Calculations on the (01-12) surface of Na2HfWO6 (space group R-3) with r2SCAN meta-GGA yield an ionization potential of 5.4 eV.

Calculations on the MgHfO₃(11-20) surface (space group R3c, rhombohedral) with r2SCAN meta-GGA yield an ionization potential of 6.8 eV.